Calculated properties

When neutral Te on the Se site in a sheet of Sb2 Se1 Te2 (20 atoms/cell) is calculated with rVV10 (remark: doubtful), the electron affinity is 4.66 eV. When the (100) surface of orthorhombic silver metagermanate (Ag2GeO3) (space group Cmc2_1) (9.7 Å thick layer) is calculated with HSE06, the electron affinity is 4.43 eV. When the (010) surface of RbNa2Bi (space group Pmmn) (10.8 Å film) is calculated with vdW-DF, the electron affinity is 2.03 eV. We ran mBEEF on the (001) orthorhombic H1 N1 Sr1 surface (space group Cmcm) (13.6 Å thick layer) and found that its electron affinity is 1.37 eV. When a 2D sheet of trigonal hafnium tin sulfide (Hf2SnS6) (space group P-31m) (2 ML) is calculated with LDA, the electron affinity is 6.09 eV. We ran rVV10 on a 2D sheet of rhombohedral Bi2 Ge1 S2 Te2 (space group R3m) (1-layer slab) (remark: doubtful) and found that its electron affinity is 4.28 eV. We ran PBEsol on the (100) surface of orthorhombic magnesium mercury selenide (MgHgSe2) (space group Pna2_1) (7.4 Å thick layer) and found that its electron affinity is 4.36 eV. When the (100) surface of tetragonal cadmium mercury zinc sulfide (Cd2Hg2ZnS5) (space group I-4m2) (8.1 Å thick layer) is calculated with HSE06, the electron affinity is 4.21 eV. When the (100) orthorhombic As2 In5 N2 P1 surface (space group Imm2) (3.9 Å thick layer) is calculated with PBEsol, the electron affinity is 3.91 eV. We ran HISS on the (010) orthorhombic Ge1 Hf1 O8 Si2 surface (space group Cmm2) (9.5 Å thick layer) and found that its electron affinity is 3.46 eV. We ran LDA on the (010) surface of monoclinic thallium indium fluoride (TlInF3) (space group C2/m) (4.4 Å thick layer) and found that its electron affinity is 3.62 eV. When the (010) monoclinic Al5 As4 N1 surface (space group Cm) (7.7 Å thick layer) is calculated with HSE06, the electron affinity is 3.83 eV.